When the (N(O)–Vac(Al)) defect complex in θ-Al₂O₃ (charge -1, spin 1/2, on the Al site with 4 O at a mean 1.77 Å and the O site with 3 Al at a mean 1.79 Å, about C1 symmetry, nucleus: O with 4 Al at 1.78 to 2.03 Å, 2.89 Å from the atom with the most spin) is calculated with HSE06 hybrid DFT (remark: this charge is never the stable one), the local p-channel spin population (PAW-sphere projection) is 0.007 electrons.

We ran HSE06 hybrid DFT on Cd(Hf) in m-HfO₂ (charge -1, spin 1/2, about C1 symmetry, nucleus: O with 3 Hf at 2.07 to 2.15 Å, 2.39 Å from the atom with the most spin) (remark: this charge is never the stable one) and found that its local p-channel spin population (PAW-sphere projection) is 0.161 electrons.